DFT results

r2SCAN run on Co1 Mg5 Pd4 (space group #123) finished: cell volume per atom = 15.2 Å³ per atom